HSEsol run on (001)-oriented rutile O2Ti surface, 7.4 Å slab finished: computed E_gap = 3.01 eV [expt.: bulk O2Ti (rutile, P42/mnm): band gap = 3.1 eV (nominal reported gap)]
RPBE run on InAu2Bi (space group P-6m2), Cd substituting for In, 1 in 8 (remark: doubtful) finished: N(E) within ~0.4 eV of E_F = 0.324 states/eV per atom